Simulation summary

We ran r2SCAN on SnSrO (P21/m, No. 11) and found that its density is 5.11 g/cm³, its energy above competing phases is 62 meV/atom, its cohesive energy is 4.55 eV/atom and its states at Fermi level is 0.03 per eV per atom.